Computed values

r2SCAN+rVV10 with HSE06 band edges run on LiBr(110)/Ag2GeS3(110) interface, lattice match 2 finished: Ev(LiBr) - Ev(Ag2GeS3) = -1.88 eV, Ec(LiBr) - Ec(Ag2GeS3) = 2.64 eV
r2SCAN+rVV10 with HSE06 band edges run on F-43m ZnS(100) on P4/nmm TmOI(001) (remark: 4f levels left out) finished: Ev(ZnS) - Ev(TmOI) = 0.842 eV, Ec(ZnS) - Ec(TmOI) = 0.233 eV
r2SCAN+rVV10 with HSE06 band edges run on cubic ZnS(110)/TiO2(101) (I41/amd) interface finished: Ev(ZnS) - Ev(TiO2) = 2.08 eV, Ec(ZnS) - Ec(TiO2) = 1.89 eV
r2SCAN+rVV10 with HSE06 band edges run on ε-GaSe(0001)/Bi2O2S(110) interface finished: Ev(GaSe) - Ev(Bi2O2S) = -0.318 eV, Ec(GaSe) - Ec(Bi2O2S) = 0.126 eV
r2SCAN+rVV10 with HSE06 band edges run on SnO2(100)/Ta3N5(001) interface finished: Ev(SnO2) - Ev(Ta3N5) = -2.94 eV, Ec(SnO2) - Ec(Ta3N5) = -2.32 eV
r2SCAN+rVV10 with HSE06 band edges run on LaTaO4(100)/SiGe(110) interface finished: Ev(LaTaO4) - Ev(SiGe) = -3.85 eV, Ec(LaTaO4) - Ec(SiGe) = 0.139 eV
r2SCAN+rVV10 with HSE06 band edges run on Li2S(110)/GaP(110) interface finished: Ev(Li2S) - Ev(GaP) = -1.71 eV, Ec(Li2S) - Ec(GaP) = 0.407 eV
r2SCAN+rVV10 with HSE06 band edges run on TiO2(100) (P42/mnm)/ZnF2(101) interface finished: Ev(TiO2) - Ev(ZnF2) = 1.67 eV, Ec(TiO2) - Ec(ZnF2) = -1.11 eV
r2SCAN+rVV10 with HSE06 band edges run on CsCl(100)/Pb2OClF(010) interface finished: Ev(CsCl) - Ev(Pb2OClF) = -1.11 eV, Ec(CsCl) - Ec(Pb2OClF) = 2.14 eV
r2SCAN+rVV10 with HSE06 band edges run on Fm-3m LiBr(100) on P-4m2 Ga2AsP(001) [zincblende (100)] finished: Ev(LiBr) - Ev(Ga2AsP) = -2.55 eV, Ec(LiBr) - Ec(Ga2AsP) = 1.82 eV
r2SCAN+rVV10 with HSE06 band edges run on AgBr(100)/BaTe3(001) interface finished: Ev(AgBr) - Ev(BaTe3) = 0.310 eV, Ec(AgBr) - Ec(BaTe3) = 0.872 eV
r2SCAN+rVV10 with HSE06 band edges run on BeAl2O4(010)/Ge(100) interface finished: Ev(BeAl2O4) - Ev(Ge) = -4.80 eV, Ec(BeAl2O4) - Ec(Ge) = 2.93 eV
r2SCAN+rVV10 with HSE06 band edges run on P4/mmm K2PtCl4(100) on Fd-3m Ge(111) finished: Ev(K2PtCl4) - Ev(Ge) = -1.34 eV, Ec(K2PtCl4) - Ec(Ge) = 1.06 eV
r2SCAN+rVV10 with HSE06 band edges run on V2MoO8(010)/AlP(110) interface finished: Ev(V2MoO8) - Ev(AlP) = -0.609 eV, Ec(V2MoO8) - Ec(AlP) = -0.927 eV
r2SCAN+rVV10 with HSE06 band edges run on La2Hf2O7(110)/cubic GaN(110) interface finished: Ev(La2Hf2O7) - Ev(GaN) = -1.18 eV, Ec(La2Hf2O7) - Ec(GaN) = 1.72 eV
r2SCAN+rVV10 with HSE06 band edges run on LiF(100)/cubic LaAlO3(110) interface finished: Ev(LiF) - Ev(LaAlO3) = -2.71 eV, Ec(LiF) - Ec(LaAlO3) = 4.27 eV
r2SCAN+rVV10 with HSE06 band edges run on LiI(100)/Zn2SnO4(001) [spinel (100)] interface finished: Ev(LiI) - Ev(Zn2SnO4) = 1.83 eV, Ec(LiI) - Ec(Zn2SnO4) = 3.98 eV
r2SCAN+rVV10 with HSE06 band edges run on MgO2H2(0001)/Li2O(111) interface finished: Ev(MgO2H2) - Ev(Li2O) = -1.34 eV, Ec(MgO2H2) - Ec(Li2O) = -1.46 eV
r2SCAN+rVV10 with HSE06 band edges run on I4/mmm PbF4(001) on Fm-3m MgO(100) finished: Ev(PbF4) - Ev(MgO) = -2.93 eV, Ec(PbF4) - Ec(MgO) = -5.87 eV
r2SCAN+rVV10 with HSE06 band edges run on P63/mmc BN(0001) on I-42d CuInS2(101) finished: Ev(BN) - Ev(CuInS2) = -1.26 eV, Ec(BN) - Ec(CuInS2) = 3.07 eV
r2SCAN+rVV10 with HSE06 band edges run on Fm-3m NaF(100) on Cmc21 Cs2S3(110) finished: Ev(NaF) - Ev(Cs2S3) = -4.33 eV, Ec(NaF) - Ec(Cs2S3) = 2.08 eV
r2SCAN+rVV10 with HSE06 band edges run on RbF(100)/BaSrTi2O6(110) [perovskite (100)] interface finished: Ev(RbF) - Ev(BaSrTi2O6) = -2.63 eV, Ec(RbF) - Ec(BaSrTi2O6) = 1.80 eV
r2SCAN+rVV10 with HSE06 band edges run on CaO(100)/LaOF(100) interface finished: Ev(CaO) - Ev(LaOF) = 0.579 eV, Ec(CaO) - Ec(LaOF) = -0.503 eV
r2SCAN+rVV10 with HSE06 band edges run on ScNbO4(010)/cubic C(100) interface finished: Ev(ScNbO4) - Ev(C) = -3.30 eV, Ec(ScNbO4) - Ec(C) = -3.46 eV
r2SCAN+rVV10 with HSE06 band edges run on hexagonal GaN(11-20)/BiGaO3(001) interface finished: Ev(GaN) - Ev(BiGaO3) = 0.397 eV, Ec(GaN) - Ec(BiGaO3) = 0.656 eV
r2SCAN+rVV10 with HSE06 band edges run on C2/c BiVO4(11-1) on C2/c GdNbO4(110) (remark: 4f levels left out) finished: Ev(BiVO4) - Ev(GdNbO4) = 0.723 eV, Ec(BiVO4) - Ec(GdNbO4) = -1.33 eV
r2SCAN+rVV10 with HSE06 band edges run on cubic ZrO2(111)/GaGeTe(0001) interface finished: Ev(ZrO2) - Ev(GaGeTe) = -3.33 eV, Ec(ZrO2) - Ec(GaGeTe) = 0.859 eV
r2SCAN+rVV10 with HSE06 band edges run on MgO(100)/AlInP2(100) [zincblende (110)] interface finished: Ev(MgO) - Ev(AlInP2) = -2.84 eV, Ec(MgO) - Ec(AlInP2) = 1.67 eV
r2SCAN+rVV10 with HSE06 band edges run on CaO2H2(0001)/Rb2TeCl6(111) interface finished: Ev(CaO2H2) - Ev(Rb2TeCl6) = -0.287 eV, Ec(CaO2H2) - Ec(Rb2TeCl6) = 2.78 eV
r2SCAN+rVV10 with HSE06 band edges run on trigonal SiO2(10-10)/hexagonal GaN(10-10) interface finished: Ev(SiO2) - Ev(GaN) = -1.56 eV, Ec(SiO2) - Ec(GaN) = 3.10 eV; vs expt.: the interface of GaN with SiO2: valence band offset = 2 eV (GaN's edge is the higher, MBE film, in situ XPS/UPS); the interface of GaN with SiO2 (amorphous): conduction band offset = 3.6 eV (in size, film)
r2SCAN+rVV10 with HSE06 band edges run on PbS(100)/Al4CO4(010) interface finished: Ev(PbS) - Ev(Al4CO4) = 3.34 eV, Ec(PbS) - Ec(Al4CO4) = -1.43 eV
r2SCAN+rVV10 with HSE06 band edges run on Ag2BaGeS4(001)/4H SiC(10-10) interface finished: Ev(Ag2BaGeS4) - Ev(SiC) = 1.42 eV, Ec(Ag2BaGeS4) - Ec(SiC) = -0.0945 eV